Simulation summary

a-Ge₃₄As₂₁Se₄₅ (at.%); r2SCAN+rVV10 (remark: a learned potential made the glass); density 4.544 g/cm³; Young's modulus 22.8 GPa; mean coordination 2.88; mean bond length 2.437 Å; formation energy -0.0939 eV/atom
a-Sb₁₃Te₃₇Se₂₃S₂₇ (at.%); r2SCAN+rVV10 (remark: a learned potential made the glass); density 4.747 g/cm³; Young's modulus 17.6 GPa; mean bond length 2.574 Å; formation energy 0.0234 eV/atom
a-Hf–Si–O–N (32.3 at.% Hf, 2.8 at.% Si, 54.5 at.% O and 10.4 at.% N); r2SCAN with HSE06's shift (remark: a learned potential made the glass); calculated Tauc gap 4.26 eV; refractive index at 633 nm 2.182
a-HfO₂; r2SCAN+rVV10 (remark: a learned potential made the glass); density 9.479 g/cm³; Young's modulus 154 GPa; mean coordination of the cations 6.46; mean bond length 2.105 Å; formation energy -3.72 eV/atom
a-(SnO₂)₀.₆₁(HfO₂)₀.₂₇(ZrO₂)₀.₁₂; r2SCAN (remark: a learned potential made the glass); static dielectric constant 16.1
a-(In₂O₃)₀.₅₀₉(Ga₂O₃)₀.₂₄₆(WO₃)₀.₂₄₆; r2SCAN (remark: a learned potential made the glass); static dielectric constant 16.8
a-Ga₃₀Ge₂₇Te₃₅Se₈ (at.%); r2SCAN (remark: a learned potential made the glass); static dielectric constant 19.4
a-(SiO₂)₀.₇₄₄(B₂O₃)₀.₁₆₃(BaO)₀.₀₉₃; r2SCAN+rVV10 (remark: a learned potential made the glass); density 2.505 g/cm³; Young's modulus 50.9 GPa; mean coordination of the cations 4.01; mean bond length 1.754 Å; formation energy -2.90 eV/atom